DFT results

* wurtzite GaN with Be on 16.7% of the cation sites and Ti on 16.7% of the cation sites, stress-free, one quasi-random Ga32Be8Ti8N48 cell, uniform polarization reversal through the layered hexagonal structure: DFT (r2SCAN) (remark: the same calculation in r2SCAN+rVV10 missed its lab check; real films switch at far lower fields) forward intrinsic coercive field (maximum-slope estimate from the switching path) 25.5 MV/cm, ideal coercive field from the steepest point of the switching energy profile, backward 25.1 MV/cm
* wurtzite GaN with Li on 4.17% of the cation sites and Ta on 4.17% of the cation sites, stress-free, one quasi-random Ga44Li2Ta2N48 cell, uniform polarization reversal through the layered hexagonal structure: DFT (r2SCAN) (remark: the same calculation in r2SCAN+rVV10 missed its lab check; real films switch at far lower fields) forward intrinsic coercive field (maximum-slope estimate from the switching path) 33.0 MV/cm, ideal coercive field from the steepest point of the switching energy profile, backward 31.4 MV/cm
* polar orthorhombic (Pca21) HfO2 with In on 6.25% of the cation sites and compensating vacancies on 1.56% of the O sites, (111) film at 0% biaxial strain, one quasi-random Hf30In2O63 cell, uniform polarization reversal with oxygen crossing the cation planes, through Pbcm: DFT-PBEsol (remark: the same calculation in r2SCAN+rVV10 missed its lab check; real films switch at far lower fields) forward intrinsic coercive field (maximum-slope estimate from the switching path) 20.1 MV/cm, ideal coercive field from the steepest point of the switching energy profile, backward 19.0 MV/cm
* HfO₂ in the polar orthorhombic Pca2_1 structure with Al replacing 6.25% and Gd replacing 6.25% of the cations, charge-balanced by vacancies on 3.12% of the O sites, zero external stress, one special quasi-random Hf₂₈Al₂Gd₂O₆₂ cell, domain-wall-free switching with interchange of the spacer and polar layers: DFT (r2SCAN) (remark: the same calculation in r2SCAN+rVV10 missed its lab check; the polar phase is strongly distorted; real films switch at far lower fields) forward intrinsic coercive field (maximum-slope estimate from the switching path) 9.2 MV/cm, ideal coercive field from the steepest point of the switching energy profile, backward 4.1 MV/cm
* polar o-ZrO₂ with 3.12% of the cations replaced by Be and 1.56% of the O sites left vacant as compensation, (111) film, 0% biaxial strain, Zr₃₁BeO₆₃ SQS cell, homogeneous polarization switching with polar and spacer layers interchanged: DFT-PBEsol (remark: the same calculation in r2SCAN+rVV10 missed its lab check; real films switch at far lower fields) forward intrinsic coercive field (maximum-slope estimate from the switching path) 7.2 MV/cm, ideal coercive field from the steepest point of the switching energy profile, backward 8.5 MV/cm
* polar orthorhombic (Pca21) Hf₀.₅Zr₀.₅O₂ with Al on 6.25% of the cation sites and W on 3.12% of the cation sites, zero external stress, one special quasi-random Zr₁₅Hf₁₄Al₂WO₆₄ cell, domain-wall-free switching with interchange of the spacer and polar layers: DFT (r2SCAN) (remark: the same calculation in r2SCAN+rVV10 missed its lab check; another path to the same state is lower; real films switch at far lower fields) forward intrinsic coercive field (maximum-slope estimate from the switching path) 6.5 MV/cm, ideal coercive field from the steepest point of the switching energy profile, backward 5.9 MV/cm
* polar o-Hf₀.₅Zr₀.₅O₂ with 6.25% of the cations replaced by Mg and 3.12% of the O sites left vacant as compensation, +2% biaxially strained (111) film, disorder represented by a single Hf₁₅Zr₁₅Mg₂O₆₂ SQS, concerted polarization flip via Pbcm as the oxygens pass between cations from one side of their plane to the other: DFT-PBEsol (remark: the same calculation in r2SCAN+rVV10 missed its lab check; real films switch at far lower fields) forward intrinsic coercive field (maximum-slope estimate from the switching path) 21.5 MV/cm, ideal coercive field from the steepest point of the switching energy profile, backward 15.8 MV/cm
* polar o-Hf₀.₅Zr₀.₅O₂ with 3.12% of the cations replaced by Sr and 1.56% of the O sites left vacant as compensation, ε = -1% (biaxial), (001) film, Zr₁₆Hf₁₅SrO₆₃ SQS supercell, uniform P reversal along the tetragonal-mediated path: r²SCAN+rVV10 (remark: this method missed its lab check; real films switch at far lower fields) forward intrinsic coercive field (maximum-slope estimate from the switching path) 11.0 MV/cm, ideal coercive field from the steepest point of the switching energy profile, backward 7.1 MV/cm
* wurtzite-structure GaN containing 16.7 at.% zinc and 16.7 at.% silicon relative to total cations, (0001) thin film, in-plane biaxial strain 0%, one Ga₃₂Zn₈Si₈N₄₈ quasirandom supercell, homogeneous ferroelectric switching along the path through the planar h-BN-like configuration: DFT-PBEsol (remark: the same calculation in r2SCAN+rVV10 missed its lab check; real films switch at far lower fields) forward intrinsic coercive field (maximum-slope estimate from the switching path) 44.2 MV/cm, ideal coercive field from the steepest point of the switching energy profile, backward 44.6 MV/cm
* polar orthorhombic (Pca21) Hf0.5Zr0.5O2, (011) film at +3% biaxial strain, one quasi-random Hf16Zr16O64 cell, uniform polarization reversal through the tetragonal structure: r²SCAN+rVV10 (remark: this method missed its lab check; the tetragonal structure is distorted; real films switch at far lower fields) forward intrinsic coercive field (maximum-slope estimate from the switching path) 10.5 MV/cm, ideal coercive field from the steepest point of the switching energy profile, backward 19.9 MV/cm
* wurtzite Zn₀.₆₇Mg₀.₃₃O alloyed with Sr at 4.17% of the cation sites, zero stress, one Zn₃₀Mg₁₆Sr₂O₄₈ SQS supercell, coherent switching path through the planar layered-hexagonal structure: r²SCAN+rVV10 (remark: this method missed its lab check; real films switch at far lower fields) forward intrinsic coercive field (maximum-slope estimate from the switching path) 11.6 MV/cm, ideal coercive field from the steepest point of the switching energy profile, backward 12.4 MV/cm
* wurtzite-structure GaN containing 4.17 at.% beryllium and 4.17 at.% hafnium relative to total cations, zero stress, one Ga₄₄Be₂Hf₂N₄₈ SQS supercell, coherent switching path through the planar layered-hexagonal structure: DFT-PBEsol (remark: the same calculation in r2SCAN+rVV10 missed its lab check; real films switch at far lower fields) forward intrinsic coercive field (maximum-slope estimate from the switching path) 33.6 MV/cm, ideal coercive field from the steepest point of the switching energy profile, backward 32.7 MV/cm
* polar orthorhombic (Pca21) Hf0.5Zr0.5O2 with Cr on 12.5% of the cation sites and compensating vacancies on 3.12% of the O sites, stress-free, one quasi-random Hf14Zr14Cr4O62 cell, uniform polarization reversal with the polar and spacer layers swapping roles: DFT (LDA) (remark: the same calculation in r2SCAN+rVV10 missed its lab check; real films switch at far lower fields) forward intrinsic coercive field (maximum-slope estimate from the switching path) 7.4 MV/cm, ideal coercive field from the steepest point of the switching energy profile, backward 5.8 MV/cm
* polar o-Hf₀.₇₅Zr₀.₂₅O₂ with 6.25% of the cations replaced by Sc and 1.56% of the O sites left vacant as compensation, zero external stress, one special quasi-random Hf₂₃Zr₇Sc₂O₆₃ cell, domain-wall-free switching with interchange of the spacer and polar layers: r²SCAN+rVV10 (remark: this method missed its lab check; another path to the same state is lower; real films switch at far lower fields) forward intrinsic coercive field (maximum-slope estimate from the switching path) 18.1 MV/cm, ideal coercive field from the steepest point of the switching energy profile, backward 16.4 MV/cm
* polar orthorhombic Hf₀.₅Zr₀.₅O₂ (space group Pca2_1) with 3.12% of the cations replaced by La and 1.56% of the anions replaced by F, zero stress, single Zr₁₆Hf₁₅LaO₆₃F SQS, homogeneous polarization switching via the tetragonal phase: DFT-PBEsol (remark: the same calculation in r2SCAN+rVV10 missed its lab check; real films switch at far lower fields) forward intrinsic coercive field (maximum-slope estimate from the switching path) 12.5 MV/cm, ideal coercive field from the steepest point of the switching energy profile, backward 12.7 MV/cm
* polar o-HfO₂ with 6.25% of the cations replaced by Sc and 1.56% of the O sites left vacant as compensation, ε = +3% (biaxial), (111) film, Hf₃₀Sc₂O₆₃ SQS supercell, uniform P reversal along the tetragonal-mediated path: DFT (r2SCAN) (remark: the same calculation in r2SCAN+rVV10 missed its lab check; the tetragonal structure is distorted; real films switch at far lower fields) forward intrinsic coercive field (maximum-slope estimate from the switching path) 20.9 MV/cm, ideal coercive field from the steepest point of the switching energy profile, backward 20.1 MV/cm